GaCCl [P-3m1]; LDA; volume: 15 Å³/atom